Computed values

formula & system & method & remark & change in apparent activation energy relative to the clean surface, both measured from the gas phase [eV] \\
\hline
the reaction Ru(cymene)(tmm)* → Ru(CH2C(CH)CH2)(cymene)* + H* on Ru(0001) precovered with 5.0 H per nm² & 1.59 nm² cell, cymene: p-cymene, tmm: trimethylenemethane & RPBE//rev-vdW-DF2 & the search may have missed a lower arrangement of the layer; the clean surface's value is doubtful & 0.31 \\
Mo(N(CH3)2)4* dissociation to Mo(CH3NCH2)(N(CH3)2)3* + H* on the Mo(110) slab with a pre-existing B adlayer of 24.0 atoms per nm² & 1.75 nm² of surface per periodic cell & optB88-vdW//rev-vdW-DF2 & the same calculation in rev-vdW-DF2 missed its lab check on clean surfaces' barriers; the search may have missed a lower arrangement of the layer; the clean surface's value is doubtful; the clean surface's cell may differ in width & 0.22 \\